Simulation summary

reactant complex of the gas-phase reaction Ru(C2H5)Cp(CO)2 + Si(OH)(OSiH3)3 → Ru(OSi(OSiH3)3)Cp(CO)2 + C2H6, singlet; second reactant: a molecular model of a lone silanol; surface modeled: silica by ωB97X-D3(BJ) → H-C internuclear distance for the bond formed in going from reactants to products 2.57 angstrom, Mayer bond order (MBO) of the H–C bond created during the reaction 0.00
a-InGaZnO (In:Ga:Zn = 3:2:1), Zn atom (bonded to 4 O; 3.90 Å from the defect) at an O vacancy holding one H (charge -1; as H on metal; the missing O was bonded to 1 In, 1 Ga and 1 Zn; nearest metals Zn at 1.9 Å, Ga at 1.9 Å, In at 2.2 Å, Ga at 3.2 Å and In at 3.7 Å) by r²SCAN (remark: not checked against measurements; a learned potential made the glass; metals trap two of the electrons, and in HSE06 such forms are almost never as stable as charge +1; without the cell's charged background, about 0.2 eV higher per unit of positive charge; with the core hole its sign may differ) → Zn 1s XPS binding energy shift (initial-state approximation) referenced to the mean of all Zn sites in the defect-free film 0.00 eV, initial-state ΔBE(Zn 1s) vs. the same atom without the defect -0.22 eV
bare Cu2O(111), C atom (in C4H10Al; bonded to 2 H, C and Al; one of 2 alike) of reacted AlEt3 (split into C4H10Al (on Cu and O) and C2H5O (with O from the slab, with no bond to the surface)), coverage 0.81 per nm² by r²SCAN ΔSCF on r²SCAN+rVV10 geometries (remark: its lab check passed, but had no case like this; another termination may be more stable; the surface is metastable, as it has a lower form; other products may be lower) → C 1s BE (vs. E_vac of the adsorbate-free surface, one-point calibration to experiment) 289.05 eV
gas-phase dissociative ionization e⁻ + TiCl3(dmae) → TiCl3⁺ + dmae + 2 e⁻, dmae: 2-dimethylaminoethoxo by PBE0-D3(BJ)//ωB97X-D3(BJ) (remark: not checked against measurements) → 0 K thermochemical limit for the reaction 13.15 eV
amorphous In-Zn-O with In:Zn = 2:1, mean spectrum of 8 random O atoms, undefected host, quenched structure no. 6, broadening width 1 eV, energies corrected to reproduce the experimental peak in ZnO by r²SCAN with a full core hole (remark: such values missed their lab check; a learned potential made the glass) → X-ray absorption onset E_onset at the O K edge (0.25 Mb criterion) 531.67 eV, E_centroid (O K-edge XAS, 528–548 eV) 538.31 eV, oxygen K-edge absorption peak energy (1st of 2 peaks) 533.5 eV, O K-edge photoabsorption peak location (no. 2 of 2) 537.4 eV
Si3H8 on CH3O-covered, Si-terminated TaSi2(10-12) (CH3O coverage 7.9 nm⁻²), A = 1.53 nm² by rev-vdW-DF2 (remark: the surface itself rearranges; the layer rearranges into a lower form than its reference; an adsorbed state may be short-lived; it may split as it lands; the layer has a lower arrangement that the search missed; the search may have missed a lower arrangement of the layer; may include a further rebuilding of the surface) → net charge of the adsorbed species by Bader analysis 0.01 e, change in work function due to adsorption 0.13 eV, highest adsorbate normal-mode frequency (harmonic approximation) 2167 1/cm
a-InGaZnO (In:Ga:Zn = 1:1:4), Zn atom (bonded to 4 O; 3.63 Å from the defect) at interstitial H (charge -1; as a hydroxyl; nearest metals Zn at 2.5 Å, Zn at 2.5 Å, Zn at 2.5 Å, Zn at 2.8 Å and Ga at 3.2 Å) by r²SCAN (remark: not checked against measurements; a learned potential made the glass; it may ionize in a larger cell; metals trap two of the electrons, and in HSE06 such forms are almost never as stable as charge +1; without the cell's charged background, about 0.2 eV higher per unit of positive charge; with the core hole its sign may differ) → Zn 1s XPS binding energy shift (initial-state approximation) referenced to the mean of all Zn sites in the defect-free film -0.07 eV, initial-state ΔBE(Zn 1s) vs. the same atom without the defect 0.12 eV
amorphous In-Ga-Zn oxide (In:Ga:Zn = 2:1:2), In atom (bonded to 5 O; 2.96 Å from the defect) at interstitial H (charge -1; as H on metal; nearest metals Zn at 1.7 Å, Zn at 1.8 Å, In at 3.0 Å, Ga at 3.0 Å and In at 3.2 Å) by r²SCAN (remark: such values missed their lab check, which had only other elements; a learned potential made the glass; usually not the lowest form at this charge; the sign means little, as η is near 1) → quadrupole coupling constant C_Q of ¹¹⁵In 191 MHz, asymmetry parameter η of the electric field gradient tensor 0.93
AlH2(Me-amd) adsorbed on Al-terminated NiAl(100), Me-amd: N,N'-dimethylacetamidinate by detailed balance with unit sticking on RPBE//rev-vdW-DF2 (remark: the same calculation in rev-vdW-DF2 missed its lab check on binding energies) → log10 of the desorption rate constant in s⁻¹ at 200 °C 0.4, log10 of the desorption rate constant in s⁻¹ at 300 °C 4.1, log10 of the desorption rate constant in s⁻¹ at 400 °C 6.6
Yb in place of Ga at the 180° domain wall on (21-30) in wurtzite GaN, an IDB* with a kink every 2½ cells, whose step moves those kinks, charge 0, one defect per 87 Å² of wall by r²SCAN on r²SCAN+rVV10 geometries (remark: not checked against measurements) → E_bind (defect–wall, positive when attractive) 0.107 eV, absolute energy difference between the two domains 0.000 eV
bare cubic TaN(100), distorted, surface Ta atom (bonded to 5 N, and to N of the adsorbate; 0.5 Å below the adsorbate-free surface's top heavy atom; one of 3 alike) beside intact adsorbed Hf(NMe2)4, coverage 0.65 per nm² by PBEsol ΔSCF on r²SCAN+rVV10 geometries (remark: its lab check passed, but had no case like this; the thin slab distorts; the surface is metastable, as it has a lower form; the slab is probably too thin, so it may be 0.4 eV off) → Ta 4f7/2 binding energy shift relative to the substrate peak -0.16 eV
bare (0001)-oriented cobalt surface, Cl atom (bonded to Al, and to 2 Co of the surface) of intact adsorbed AlMe2Cl, adsorbate coverage of 1.19 per nm² by RPBE ΔSCF on r²SCAN+rVV10 geometries (remark: not checked against measurements; partly dissociated, with a bond stretched by over 18%; at best metastable, as a reacted form is lower) → core-level Cl 2p3/2 binding-energy shift (relative to Cl bonded to Al in gaseous AlMe2Cl, after adding the adsorbate-free surface's work function) -1.71 eV
the reaction CHCHCHCHC* → CHCCHCHC* + H* on Al/Cu-terminated η2-CuAl(001) (axes b < c < a) by harmonic transition-state theory on optB88-vdW//rev-vdW-DF2 (remark: the same calculation in rev-vdW-DF2 missed its lab check on barriers) → log₁₀ of the forward rate constant kf (s⁻¹) at 200 °C 0.4, log₁₀ of the forward rate constant kf (s⁻¹) at 300 °C 2.6, log₁₀ of the forward rate constant kf (s⁻¹) at 400 °C 4.2, log10 of the reverse rate constant in s⁻¹ at 300 °C, per site at unit coverages 3.8
tetragonal germanium dioxide, interstitial copper atom, optimal growth conditions for doping, Cu at 0 eV on a chemical-potential scale where the pure element is 0 by r²SCAN with HSE06 band edges (remark: a lower state may be missing; not checked against measurements) → defect formation energy at the valence band maximum (q = +2) -0.85 eV, defect formation energy at the valence band maximum (q = +1) 1.60 eV, midgap formation energy 2.91 eV
Hf(NMe2)4 adsorbed on GaN(0001), with three F for every four top Ga atoms, adsorbed without dissociation, 0.95/nm² by ωB97M-V//r²SCAN+rVV10 (remark: not checked against measurements; partly dissociated, with a bond stretched by over 18%; the slab has an unscreened polarization field; a bond of the surface opens) → adsorption energy E_ads (negative = exothermic) -5.36 eV
second TS in the aqueous Mo-O bond-breaking reaction between H3PO4 and the MoO2(OH)-OMoO2OH cluster model of MoO3, no further explicit waters, etchant at 1 mol/L, a path on which the metal first binds the new group; at this point: H transfer by ωB97M-V/SMD//B3LYP-D4 → Wiberg bond index of the Mo–O bond to the leaving group 0.33, charge of the central Mo in Knizia's intrinsic atomic orbital scheme 1.93 e, q_IAO(leaving O) -0.81 e
amorphous In-Ga-Zn oxide (In:Ga:Zn = 5:1:6), Zn atom (bonded to 4 O; 3.15 Å from the defect) at an O vacancy with one H 2.0 Å away (charge -1; as H on metal; the missing O was bonded to 1 In, 1 Ga and 1 Zn; the metals nearest to the vacant site are Zn at 1.6 Å, Ga at 1.7 Å, In at 2.3 Å, Zn at 3.4 Å and In at 3.4 Å) by r²SCAN (remark: not checked against measurements; a learned potential made the glass; it may ionize in a larger cell; metals trap two of the electrons, and in HSE06 such forms are almost never as stable as charge +1; without the cell's charged background, about 0.2 eV higher per unit of positive charge; with the core hole its sign may differ) → Zn 1s XPS binding energy shift (initial-state approximation) referenced to the mean of all Zn sites in the defect-free film 0.01 eV, initial-state ΔBE(Zn 1s) vs. the same atom without the defect -0.11 eV
monoclinic (P21/c) Hf0.25Zr0.75O2 with Mg on 3.12% of the cation sites and compensating vacancies on 1.56% of the O sites, stress-free, one quasi-random Zr24Hf7MgO63 cell by HSE06 → mean static dielectric constant at fixed strain 18.5, minimum principal value of the static relative permittivity tensor at fixed strain 15.7, middle eigenvalue of the static dielectric tensor at fixed strain 19.2, greatest principal value of the static relative permittivity tensor at zero strain change 20.6
the reaction OH* → H* + O* on Si-terminated Mo3Si(110) precovered with 17.7 Si per nm², 1.35 nm² cell by r²SCAN+rVV10//rev-vdW-DF2 (remark: the same calculation in rev-vdW-DF2 missed its lab check on clean surfaces' barriers; the search may have missed a lower arrangement of the layer; the barrier may be too low, as DFT didn't follow the whole path) → barrier height from the adsorbed reactant to the transition state 0.97 eV, ΔΔE_TS (covered − clean, each vs. gas phase) -0.60 eV
AlH3(N(CH3)3) adsorbed on the Al/Rh-terminated (110) surface of RhAl, precovered with 3.0 CH2CHCH2/nm², A = 1.01 nm² by rev-vdW-DF2 (remark: this method missed its lab check on clean surfaces; it may split as it lands) → shift in adsorption energy vs. the clean surface (positive if weaker) 0.86 eV
freestanding (001)-oriented antipolar Pbca ZrO2 thin film with a thickness of 6 cation layers, hkl in the 10.1 × 5.3 × 5.1 Å cell setting, 2 HF/53 Å² adsorbed on each face by r²SCAN+rVV10 (remark: not checked against measurements) → mean nearest-neighbor cation–anion distance in cation layer 1 from the surface (two-face average) 2.085 angstrom, mean nearest-neighbor cation–anion distance in cation layer 2 from the surface (two-face average) 2.151 angstrom, mean nearest-neighbor cation–anion distance in cation layer 3 from the surface (two-face average) 2.150 angstrom
a-InGaZnO (In:Ga:Zn = 1:3:2), O atom (bonded to 2 Ga and 1 Zn; 3.46 Å from the defect) at an O vacancy with one H 3.8 Å away (charge -1; as H on metal; the missing O was bonded to 3 Ga; the metals nearest to the vacant site are Ga at 1.4 Å, In at 2.1 Å, Zn at 2.4 Å, Ga at 3.3 Å and Ga at 3.4 Å) by HSE06 on r²SCAN geometries (remark: such values missed their lab check; a learned potential made the glass; metals trap two of the electrons, and in HSE06 such forms are almost never as stable as charge +1) → electric quadrupole coupling constant C_Q of the O-17 nucleus 5.83 MHz
WC (tungsten carbide) [P-6m2, No. 187], structure type WC, compressive load ∥ [0001], other σij = 0 by r²SCAN → shortest interatomic distance d(W–C) at the highest stress for pairs that were neighbours before straining 2.13 angstrom, maximum W–C bond length at peak stress (bonds as defined in the unstrained crystal) 2.13 angstrom
o-hafnium oxide [Pca2_1, No. 29], complex of a nitrogen dopant on an oxygen site and a tantalum dopant on a hafnium site, net charge 0, oxygen site of coordination number 4, defect symmetry C1 by r²SCAN → N–Ta bond length at the defect 1.974 angstrom, net μ_spin 0 μ_B